r²SCAN run on (101)-oriented HfCrAgS4 surface [Imma, No. 74], terminated by half a plane of Cr over Ag finished: atom-projected moment m of the Cr atoms closest to the surface = 2.78 Bohr magnetons
r²SCAN run on MgRuO4 [P2/c], (001) surface, ending in half a plane of O over half a plane of O, O, MgRu, O, O, O and O finished: atom-projected moment m of the Ru atoms closest to the surface = 0.60 Bohr magnetons
r²SCAN+rVV10 run on C12H12Cl4Cu2N6 [C2/c], (11-1) surface, ending in H (out of 3 H) over 2 H (out of 3 H) and 2 H finished: atom-projected moment m of the Cu atoms closest to the surface = 0.59 Bohr magnetons
r²SCAN run on PdHfF6 [Fm-3m], (100) surface, ending in F over PdHfF4 finished: atom-projected moment m of the Pd atoms closest to the surface = 1.42 Bohr magnetons